Computed values

| crystal | symmetry | system | functional | remark | result |
|---|---|---|---|---|---|
| Cd5Se3Te2 | Imm2 | +0.8% biaxial strain in the (010) plane | HSE06 hybrid DFT | - | lattice constant a 4.500 Å; lattice constant b 22.16 Å; lattice constant c 6.353 Å; density 5.526 g/cm³; mean distance to the nearest neighbour 2.703 Å; shortest distance from Cd to its first shell of neighbours 2.670 Å |
| Hf2InN | P6_3/mmc, hexagonal | - | MS1 | - | calculated band gap 0.00 eV |
| Hf2WCu | P4/mmm | - | DFT (PBEsol) | - | volume 17.2 Å³ per atom |
| Ag2InGaTe4 | I-42m, tetragonal | - | vdW-DF2 | - | lowest optical phonon at the zone centre (negative if imaginary) 23.61 cm⁻¹ |
| Pd5Ag | P4/mmm, tetragonal | - | HSE12s | - | density of states within about 0.2 eV of the Fermi level 0.999 states/eV per atom |
| Ta3NbRu6 | Amm2 | - | DFT (PBEsol) | - | volume 15.3 Å³ per atom |
| LiI2 | P-1, triclinic | - | DFT (PBEsol) | - | density 4.023 g/cm³; mean distance to the nearest neighbour 2.736 Å; lattice constant a 4.533 Å; lattice constant b 4.540 Å; lattice constant c 12.08 Å; mean distance from the I site to its first shell of neighbours 3.076 Å |
| NiSnO3 (nickel stannate) | R-3, rhombohedral | -1.5% uniaxial strain along [11-20] | HSE06 hybrid DFT | - | lattice constant a 5.249 Å; lattice constant c 14.04 Å; density 6.777 g/cm³; mean distance to the nearest neighbour 2.023 Å; shortest distance from Ni to its first shell of neighbours 2.045 Å; longest distance from Ni to its first shell of neighbours 2.155 Å |
| ordered MgS0.2Se0.8 | I4/mmm, tetragonal | - | r2SCAN meta-GGA | - | lattice constant a 3.836 Å; lattice constant c 27.08 Å; density 3.912 g/cm³; mean distance to the nearest neighbour 2.664 Å; shortest distance from Se to its first shell of neighbours 2.667 Å; longest distance from Se to its first shell of neighbours 2.787 Å |
| AgCd2InSe4 | I-42m, tetragonal | - | DFT (PBEsol) | without LO-TO splitting | highest zone-center phonon 203 cm⁻¹ |
| ScWN3 | Ama2, orthorhombic | - | HSE06 hybrid DFT | - | calculated smallest direct gap 2.801 eV |
| Ca6HfO8 | Fm-3m, cubic | - | r2SCAN meta-GGA | - | lattice constant a 9.529 Å; density 4.199 g/cm³; mean distance to the nearest neighbour 2.250 Å |
| HfZrSe3Te | P3m1 | -1% biaxial strain in the (0001) plane | optPBE-vdW | - | density of states within about 0.2 eV of the Fermi level 0.200 states/eV per atom; energy relative to the unstrained cell 2.047 meV/atom; mean in-plane stress, positive in tension -1.067 GPa |
| YZrLi2 | Fm-3m, cubic | - | r2SCAN meta-GGA | doubtful: two programs disagree under PBEsol | phonon-limited resistivity at 300 K 58.3 μΩ cm |
| Zn2AlPN4 | I-4, tetragonal | - | optB86b-vdW+U | - | electron effective mass 0.55 electron masses |
| LiYPtSi | F-43m | - | AM05 | - | bulk modulus 117 GPa |
| ScIr3C | Pm-3m, cubic | - | r2SCAN meta-GGA | - | density of states within about 0.2 eV of the Fermi level 0.449 states/eV per atom |
| SrBeSbH | P3m1, trigonal | -1.5% uniaxial strain along [0001] | DFT (PBEsol) | - | lowest optical phonon at the zone centre (negative if imaginary) 128.9 cm⁻¹ |
| FeB2 (iron diboride) | R-3m, rhombohedral | - | DFT (PBEsol) | - | lowest optical phonon at the zone centre (negative if imaginary) 248.5 cm⁻¹ |
| Pd3Cu2Ag | P-3m1 | - | DFT (PBEsol) | - | density of states within about 0.4 eV of the Fermi level 1.079 states/eV per atom; shear modulus (Hill average) 41.14 GPa; Young's modulus (Hill average) 114.3 GPa; highest zone-centre vibration of the computed cell 237.1 cm⁻¹; energy of mixing from PdCu and PdAg in the Pm-3m structure 35.78 meV/atom; Poisson's ratio (Hill average) 0.389 |
| CaCuAl | P-6m2, hexagonal | - | DFT (PBEsol) | - | lowest optical phonon at the zone centre (negative if imaginary) 141.5 cm⁻¹ |
| TlInS2 (thallium indium disulfide) | R3m, rhombohedral | - | r2SCAN meta-GGA | without LO-TO splitting | highest zone-center phonon 277 cm⁻¹ |
| HfNb2TaC4 | P2/m, monoclinic | - | vdW-DF | - | formation energy -0.79 eV per atom |
| ZrPtSe3Te | P3m1, trigonal | - | rVV10 | - | density of states within about 0.2 eV of the Fermi level 0.221 states/eV per atom |